Simulation summary

With PBE+D3, we obtain for Li4CaSe2I2 in P4/mmm, No. 123 (remark: without LO-TO splitting) a highest phonon wavenumber at q = 0 (without LO–TO splitting) of 449 cm⁻¹. With DFT (PBEsol), we obtain for In3Ag5O4 in Pm an average DOS within approximately ±0.4 eV of the Fermi level of 0.170 states/eV per atom. With DFT-LDA, we obtain for AgAlSSe in R3m, No. 160 a volume of 22.3 A^3/atom. With PET-MAD-S 1.6 (machine-learned potential), we obtain for Pt2Pd2GeSi3 in Pm (+3% uniaxial strain along [001]) a volume of 15.4 A^3/atom. Calculations on RuNiPt2 in P4/mmm, No. 123 with RPBE yield a formation energy of 0.11 eV atom⁻¹. With DFT (PBE), we obtain for HgZn2Sn3P6 in P-4m2, No. 115 (-3% biaxial strain in the (001) plane) (remark: doubtful: the gap is so narrow that the bands may be crossed or inverted) a theoretical minimum direct band gap of 0.081 eV. Calculations on B3N2As in P-6m2, No. 187 with PET-OMat-S (machine-learned potential) (remark: doubtful: it includes the strain energy of another functional's geometry) yield a formation energy of -0.18 eV atom⁻¹. With DFT (PBE), we obtain for RuNbO4 in Cmmm, No. 65 (-2.4% uniaxial strain along [010]) an average DOS within approximately ±0.2 eV of the Fermi level of 0.622 states/eV per atom.